Computed values

compound	symmetry	system	theory	remark	substitution energy [eV]
Y5Ru2O12	C2/m	Rh substituting for Ru, 1 in 4	AM05	doubtful: it includes the strain energy of another functional's geometry	0.92
InAlP2	Cm	Se substituting for P (site 1 of 6), 1 in 18	MACE-MPA-0 (machine-learned potential)	-	-0.32
In4GaAlN6	R3	Ge substituting for In (site 2 of 2), 1 in 8	DFT-PBEsol	-	0.56
calcium palladium ruthenium germanide CaPdRuGe2	I-4m2	Pt-on-Pd substitution (Pt(Pd)), 1 out of 5	PET-OMAD-S (machine-learned potential)	-	-0.20
V-Rh compound V7Rh	Im-3m	Ir-on-Rh substitution (Ir(Rh)), 1 out of 4	DFT-PBEsol	-	-0.68
copper zinc indium sulfide Cu2ZnIn2S5	P1	Tl-on-In substitution (Tl(In)) (site 1 of 2), 1 out of 8	TM	doubtful: it includes the strain energy of another functional's geometry	1.17
zirconium molybdate	C2/m	Hf-on-Zr substitution (Hf(Zr)), 1 out of 4	hybrid DFT (HSE06)	doubtful: it includes the strain energy of another functional's geometry	-0.92
SnGeSe3	P-31m	Sb-on-Sn substitution (Sb(Sn)), 1 out of 6	MS-B86bl	doubtful: it includes the strain energy of another functional's geometry	0.12
TaVPt6	P4/mmm	Hf substituting for V, 1 in 4	MACE-MPA-0 (machine-learned potential)	-	-2.33
silica	P-1	Pb-on-Si substitution (Pb(Si)) (site 2 of 2), 1 out of 12	LAK	doubtful: it includes the strain energy of another functional's geometry	8.17
β-molybdenum diboride	R-3m	W-on-Mo substitution (W(Mo)), 1 out of 8	optB88-vdW	doubtful: it includes the strain energy of another functional's geometry	0.29
YNi3Zn2	Cmmm	La substituting for Y, 1 in 6	PET-OMAD-S (machine-learned potential)	-	0.60
fluorite-type nickel disilicide	-	Pt-on-Si substitution (Pt(Si)), 1 out of 32	DFT-PBEsol	-	-1.24
EuNiSi2	Cmcm	Ca substituting for Eu, 1 in 8	DFT (r2SCAN)	not the ground state	0.36
Sr2CdO3	Imm2	Zn substituting for Cd, 1 in 5	SOGGA	doubtful: it includes the strain energy of another functional's geometry	-0.24
Ta2CSb2	R-3m	W substituting for Ta, 1 in 14	PET-OMat-S (machine-learned potential)	doubtful: it includes the strain energy of another functional's geometry	1.19
Ti3ZnN	P63/mmc	O substituting for N, 1 in 6	hybrid DFT (HSE06)	-	-1.50
Pt-In compound Pt7In	Fm-3m	Ge-on-In substitution (Ge(In)), 1 out of 4	DFT (r2SCAN)	-	0.71
Ti6CO2	P-31m	N substituting for O, 1 in 6	DFT (LDA)	doubtful: it includes the strain energy of another functional's geometry	1.78
RhSbS3	-	Sn substituting for Rh in a sheet, 1 in 8	DFT (r2SCAN)	-	0.72
In2Ga2As3Sb	Fmm2	Sn-on-Sb substitution (Sn(Sb)), 1 out of 4	r²SCAN+rVV10	-	1.05
indium selenide In3Se4	R-3m	Pd-on-In substitution (Pd(In)) (3-fold site), 1 out of 12	r²SCAN+rVV10	doubtful	1.18
Ca2ZrPbO6	R3	S substituting for O (site 1 of 2), 1 in 24	DFT (LDA)	doubtful: it includes the strain energy of another functional's geometry	3.77
cuprous oxide	Pn-3m	Te-on-Cu substitution (Te(Cu)), 1 out of 16	SevenNet-l3i5 (machine-learned potential)	-	0.55
palladium nickel germanide Pd3NiGe4	Pm	As-on-Ge substitution (As(Ge)) (next to 2 Ge, 2 Ni and 4 Pd), 1 out of 16	r²SCAN+SOC	doubtful: it includes the strain energy of another functional's geometry	0.22
red lead	P42/mbc	Cr-on-Pb substitution (Cr(Pb)) (6-fold site), 1 out of 12	DFT (r2SCAN)	-	-2.89
strontium aluminum niobate	Fm-3m	Ni-on-Al substitution (Ni(Al)), 1 out of 4	hybrid DFT (HSE06)	doubtful: it includes the strain energy of another functional's geometry	6.05
zinc molybdate	-	Cd-on-Zn substitution (Cd(Zn)) in a sheet, 1 out of 6	DFT (r2SCAN)	-	0.68
V3Mo4	R-3	Fe substituting for Mo (next to 2 Mo and 6 V), 1 in 16	DFT (LDA)	doubtful: it includes the strain energy of another functional's geometry	0.10
stannite Cu2CdSnTe4	-	Pt-on-Cd substitution (Pt(Cd)), 1 out of 4	DFT (r2SCAN)	-	1.20
CaWO4	I41/amd	Ta substituting for W, 1 in 6	DFT-PBEsol	doubtful: two programs disagree under PBEsol	1.19
Sc2AgGa2	C2/m	Zr substituting for Sc (next to 4 Ag and 6 Ga), 1 in 12	hybrid DFT (HSE06)	-	0.29